Simulation summary

Calculations on CsBrCl₄ [C2/m, monoclinic] (gap: HSE06) with the Bethe-Salpeter equation (on r²SCAN's bands, from HSE06's gap) yield a photon energy of the first bright exciton (counted from HSE06's gap) of 2.75 eV.